* hydroxylated monoclinic HfO₂(1̄11) surface (2.3 terminal OH/nm², 2.3 bridging OH/nm²), surface Hf atom (bonded to 6 O, and to O of the adsorbate; 1.7 Å below the adsorbate-free surface's top heavy atom) beside adsorbed atomic O, θ = 0.76 nm⁻²: HSE06 ΔSCF on r2SCAN+rVV10 geometries (remark: its lab check passed, but had no case like this; its calibration, in a metal, may not carry over; less sure for a transition metal in a compound) Hf 4f7/2 XPS peak position on a binding-energy scale zeroed at the adsorbate-free surface's vacuum level and calibrated with one measured line 21.38 eV
* gas-phase reaction [ZnCl(NEt2)]2 → 2 ZnCl(NEt2): ωB97M-V//PBE0-D3(BJ) (remark: not checked against measurements; unsure, as CCSD(T) disagrees) dissociation enthalpy at 298 K 167.0 kJ/mol, reaction Gibbs free energy at 298 K and 1 bar 108 kJ/mol, reaction Gibbs free energy at 500 K and 1 bar 67 kJ/mol, reaction Gibbs free energy at 700 K and 1 bar 26 kJ/mol
* bare Cu(111), Br atom (bonded to 3 Cu of the surface) of adsorbed atomic Br, coverage 1.14 per nm²: PBEsol ΔSCF on r2SCAN+rVV10 geometries Fermi-referenced Br 3d5/2 XPS binding energy calibrated to a single measured peak 68.81 eV
* pair of neutral F and Ar atoms in vacuum, state: lowest found, energy reference: free atoms: scalar-relativistic CCSD(T) (remark: not checked against measurements) interatomic potential at 0.8 Å 82.59 eV, interatomic potential at 0.9 Å 49.19 eV, interatomic potential at 1 Å 30.42 eV, interatomic potential at 1.1 Å 19.64 eV, interatomic potential at 1.2 Å 13.22 eV, interatomic potential at 1.3 Å 9.108 eV
* amorphous Al₂O₃ surface bearing 7.2 OH groups per nm², reaction O-H* + MoO2Cl2 → O-MoO2Cl* + HCl at a full inhibitor layer of butylamine (bound by BuNH2 + OH* → C4H10N* + H2O; 3.6 per nm²), less one molecule per cell,, lateral cell area: 1.11 nm²: r2SCAN+rVV10 (remark: an unconfirmed saddle; one patch of a glass that a learned potential made; the slab has a lower form) Bader charge on the reacting O atom in the transition state -1.32 e, Bader charge on the reacting H atom in the transition state 0.48 e, Bader charge on the reacting Mo atom in the transition state 2.60 e, Bader charge on the reacting Cl atom in the transition state -0.56 e
* alpha-quartz SiO₂(0001) bearing 9.7 geminal silanol groups per square nanometer, N atom (in C11H25HfN3; bonded to 2 C and Hf) of reacted HfCp(NMe2)3 (turned into C11H25HfN3 (with H2 from the slab, on O)), θ = 0.70 nm⁻²: PBEsol ΔSCF on r2SCAN+rVV10 geometries (remark: its lab check passed, but had no case like this; other products may be lower) N 1s XPS peak position on a binding-energy scale zeroed at the adsorbate-free surface's vacuum level and calibrated with one measured line 404.11 eV
* O in place of one Si atom 2.8 Å below the Si/Ti-terminated C54-TiSi2(131) surface, axes a < b < c, O relaxes off the site: r2SCAN+rVV10 on rescaled rev-vdW-DF2 geometries (remark: the same calculation in rev-vdW-DF2 missed its lab check on pure metals) ΔE for host + H₂O(g) → host with O replacing one Si + H₂(g) + Si(s) 1.33 eV, segregation energy E_seg with respect to the same type of site at a depth of 4.6 Å (negative if this site is favoured) -0.40 eV
* perovskite-type LaScO₃, (110) film, biaxial ε∥ = -2%, SG Pnma, pc axes a ≤ b, monodomain, 0 K, const. strain: LDA (remark: not checked against measurements) average static permittivity ⟨εs⟩ 27.3, total (electronic + ionic) out-of-plane dielectric constant 27.1, static dielectric tensor component εaa 27.9, static permittivity in the b direction 27.9, static dielectric tensor component εcc 26.2
* loss of one F atom from adsorbed MoOF₃ to the Mo(321) surface, leaving MoOF₂* and F*: harmonic transition-state theory on RPBE//rev-vdW-DF2 log10(kf/s⁻¹) at 200 °C 13.0, log10(kf/s⁻¹) at 300 °C 13.1, log10(kf/s⁻¹) at 400 °C 13.1, 300 °C reverse rate constant per site at unit coverages, log10(k/s⁻¹) 4.3
* SiC in P63mc, P on Si's site at the C core of the basal 30° Shockley partial, 4H polytype, Burgers vector 1/3⟨1-100⟩, line along ⟨11-20⟩, glide plane (0001), core structure: glide set, with its core atoms paired along the line, one defect per 12.3 Å of line: HSE06 on r2SCAN geometries (remark: the same calculation in r2SCAN missed its lab check in Si) defect–dislocation interaction energy, attraction counted as positive, Fermi energy 0.46 eV above the valence band edge 0.32 eV, defect–dislocation interaction energy, attraction counted as positive, Fermi energy 2.39 eV above the valence band edge 1.40 eV
* the gas-phase dissociative ionization e⁻ + NH2I → NHI + H⁺ + 2 e⁻: B2GP-PLYP-D3(BJ)//ωB97X-D3(BJ) (remark: not checked against measurements) 0 K thermochemical threshold energy 17.55 eV
* amorphous Si₃N₄ with NH₂ and NH surface densities of 4.3 and 4.3 nm⁻², etch step (*N)3Si(NH2) + H2O(g) → (*N)2Si(NH2)(OH) + *NH (H2O breaking the Si-N back bond), Si site with initial Si-N bond lengths of 1.72, 1.75, 1.77 and 1.77 Å, cleavage of the 1.77 Å bond, 1.16 nm² surface cell: r2SCAN+rVV10 (remark: its edge-sharing tetrahedra may be unusually reactive; one patch of a glass that a learned potential made; one site of one small amorphous model; the surface is metastable, as it has a lower form) shift in the cell's outward dipole moment in the adsorbed-product state, referenced to the surface before the step -0.24 e Å
* MFM capacitor at 0 V (ferroelectric: Pca21 HfO₂ (111), both electrodes: Cu (111)), monodomain ferroelectric 6 cation layers thick, fcc Cu strained to be commensurate with it, sharp interfaces, zero of polarization at cubic fluorite: RPBE on r2SCAN+rVV10 geometries (remark: the same calculation in r2SCAN+rVV10 missed its lab check; the electrode is strained by up to 6.2%; an electrode reconstructed; includes any change in the interface's bonding) ferroelectric modulation of the electron barrier height (polarisation away from minus towards the electrode) 0.15 eV
* Ge DB backed by three O atoms near the Ge(001)/GeO₂ interface, 3.7 Å into the amorphous GeO2 from interface 2, total charge 0, reaction: Ge• + H2 → Ge-H + H: r2SCAN+rVV10 + transition-state theory with a kT/h prefactor (remark: one path at one site in one model; not checked against measurements) log10 kf (kf in s⁻¹, ZPE-corrected) at 125 °C -0.9, log10 kf (kf in s⁻¹, ZPE-corrected) at 400 °C 4.9
* polar o-Hf₀.₅Zr₀.₅O₂ with 18.8% of the cations replaced by Ce, zero stress, single Hf₁₃Zr₁₃Ce₆O₆₄ SQS, homogeneous polarization switching via the tetragonal phase: PBEsol (remark: the same calculation in r2SCAN+rVV10 missed its lab check; real films switch at far lower fields) homogeneous-switching coercive field from the path's steepest slope, forward 6.2 MV/cm, intrinsic coercive field for backward switching, from the steepest slope of the energy path 5.5 MV/cm
* wurtzite ZnO in P63mc, vacancy of O next to a vacancy of O, net spin 0 μB at charge +2 and 1 μB at charge +1: r2SCAN (remark: one charge is never the lowest (negative U)) mass-weighted lattice relaxation ΔQ between the +2 and +1 charge states 6.50 amu^½ Å, peak atomic displacement for the +2/+1 charge-state pair 0.46 Å